Simulation summary

* ZnBrF [P2₁/c]: DFT-HSE06 calculated single-layer band gap 5.55 eV
* isoferroplatinum (FePt₃), (100)-oriented surface, outermost layer FePt, subsurface 2 Pt: DFT-r2SCAN work function 5.20 eV
* ordered Mg₀.₄Cd₀.₆Se [I-4m2], (001)-oriented surface, outermost layer a half-occupied layer of Cd, subsurface Se, Mg, Se, Cd, Se and Cd, from the bulk band edges: r2SCAN+rVV10 EA 4.20 eV
* CaF2 [Fm-3m], Cu migration by the vacancy mechanism, fluorite-type, on Ca's site, paired with a vacancy of Ca, charge -2, unpaired electrons: 1: DFT-HSE06 E_mig for 3D diffusion 1.75 eV, peak energy of the highest guest-atom jump 1.34 eV
* Ba₉Ge₄O [I4/m], (100)-oriented surface, outermost layer Ge, subsurface Ba and, on the other side, outermost layer BaO, subsurface Ge: DFT-r2SCAN average surface energy 0.56 J/m², average isotropic surface stress (positive = tensile) 0.4 N/m
* m-ZrO₂, Sr at the Zr position complexed with Y at the Zr position (SrZr–YZr): DFT-r2SCAN pairing energy for Sr_Zr′′ + Y_Zr′ -> (Sr_Zr-Y_Zr)′′′ (positive if bound) -0.29 eV
* Sc₂Co₃Ir [R-3m], (01-12)-oriented surface, outermost layer 2 Co, subsurface Sc and, on the other side, outermost layer Sc, subsurface CoIr: DFT-r2SCAN average surface energy 2.13 J/m², average isotropic surface stress (positive = tensile) 1.9 N/m
* ordered Hf₀.₇₅Zr₀.₂₅N [P6₃/mmc]: DFT-r2SCAN formation energy from the elements -1.91 eV atom⁻¹
* tetragonal KHF₂, (112)-oriented surface, outermost layer F, subsurface K₂H₂F₂, from the bulk band edges: DFT-r2SCAN EA 0.01 eV
* BaZnTe₂O₇ [Ama2], N at the O position (NO), site 4b at 0.25 0.48 0.97: DD-RSH-CAM charge-state transition level (+2/+1) referenced to the VBM 1.78 eV, charge-state transition level (+2/+1) under the CBM 3.41 eV, charge-state transition level (+1/0) referenced to the VBM 2.31 eV, charge-state transition level (+1/0) under the CBM 2.88 eV, charge-state transition level (0/−1) referenced to the VBM 2.87 eV, charge-state transition level (0/−1) under the CBM 2.32 eV
* ScSbTe₃ [Pnma], Te monovacancy (VTe), site 4c at 0.29 0.25 0.21: DFT-HSE06 (remark: further charges may be stable) charge-state transition level (+2/0) referenced to the VBM 0.31 eV, charge-state transition level (+2/0) under the CBM 0.84 eV, charge-state transition level (0/−1) referenced to the VBM 0.56 eV, charge-state transition level (0/−1) under the CBM 0.59 eV, charge-state transition level (−1/−2) referenced to the VBM 0.84 eV, charge-state transition level (−1/−2) under the CBM 0.31 eV
* GaAlP2 [P-4m2], Si on Ga's site: DFT-HSE06 charge-state transition level (+1/0) referenced to the VBM 2.22 eV, charge-state transition level (+1/0) under the CBM 0.07 eV
* NiAs-type ScTe, (10-11)-oriented surface, outermost layer Sc, subsurface Te: r2SCAN+rVV10 work function 3.31 eV
* 4H-SiC [P6₃mc], As at the Si position (AsSi), site 2a at 0 0 0, in the growth that favours it most: r2SCAN with HSE06 band edges (remark: further charges may be stable) defect formation energy at the valence band maximum (q = +1) 0.13 eV, defect formation energy at the valence band maximum (q = 0) 3.22 eV
* Zr₂N₂S [P-3m1], (0001)-oriented surface, outermost layer a half-occupied layer of S, subsurface Zr: DFT-r2SCAN γ_surf 1.15 J/m²
* α-cristobalite GeO₂, Cr at the Ge position (CrGe): DFT-HSE06 charge-state transition level (+2/+1) referenced to the VBM 0.31 eV, charge-state transition level (+2/+1) under the CBM 5.14 eV, charge-state transition level (+1/0) referenced to the VBM 1.99 eV, charge-state transition level (+1/0) under the CBM 3.46 eV, charge-state transition level (0/−1) referenced to the VBM 4.75 eV, charge-state transition level (0/−1) under the CBM 0.70 eV
* BaFeB [P4/nmm]: r2SCAN+rVV10 calculated single-layer band gap 0.00 eV
* LiSi₂N₃ [Cmc2₁], Pr at the Li position (PrLi): DFT-HSE06 (remark: further charges may be stable; 4f levels left out) charge-state transition level (+2/+1) referenced to the VBM 3.75 eV, charge-state transition level (+2/+1) under the CBM 2.76 eV, charge-state transition level (+1/0) referenced to the VBM 4.57 eV, charge-state transition level (+1/0) under the CBM 1.94 eV, charge-state transition level (0/−2) referenced to the VBM 5.34 eV, charge-state transition level (0/−2) under the CBM 1.17 eV
* Bi₂Sn₂Te₅ [P-3m1]: r2SCAN+rVV10 exfoliation energy 18.9 meV/Å², layer exfoliation energy (ΔE_exf) 36 meV/atom, single-layer ionisation potential 4.96 eV
* BeCdSn₂P₄ [I-4], (101)-oriented surface, outermost layer a half-occupied layer of Cd, subsurface P: DFT-r2SCAN work function 4.83 eV
* BiFeIrO₆ [P-31c], (10-12)-oriented surface, outermost layer O, subsurface O, O and O: DFT-r2SCAN sphere-integrated magnetisation of the outermost iridium atoms 0.24 Bohr magnetons, sphere-integrated magnetisation of the outermost iron atoms 3.63 Bohr magnetons
* Sr₃In₂P₄ [Pnnm], In monovacancy (VIn): r2SCAN+rVV10 with HSE06 band edges no. of unpaired electrons for defect charge +2 1, no. of unpaired electrons for defect charge +1 0.00, no. of unpaired electrons for defect charge -3 0.00
* Sr₂NiGe [R3m]: r2SCAN+rVV10 interlayer spacing in the crystal 8.14 Å, shortest distance between atoms in adjacent layers 4.73 Å
* Cu₂ZnSiSe₄ [Pmn2₁], P at the Si position (PSi): r2SCAN with HSE06 band edges charge-state transition level (+1/0) referenced to the VBM 0.85 eV, charge-state transition level (+1/0) under the CBM 0.83 eV, charge-state transition level (0/−1) referenced to the VBM 1.23 eV, charge-state transition level (0/−1) under the CBM 0.45 eV